In2V2O7 (C2/m) | HSE06, on the structure from r2SCAN+U | ion-clamped dielectric constant from the HSE06 hybrid functional 5.41